Calculated properties

Within PET-OMAD-S (machine-learned potential), Ge2Pt2Y (I4/mmm) is found to have a heat of formation of -0.84 eV atom⁻¹.